Computed values

orthorhombic CoTe2 (Pnnm), (001) surface, 9.8 Å film | DFT-PBEsol (remark: doubtful: it includes the strain energy of another functional's geometry) | surface energy: 0.68 J/m2
NiAs-type TiS(10-10) surface, 11.3-Å-thick slab | DFT-PBE | surface energy: 1.03 J/m2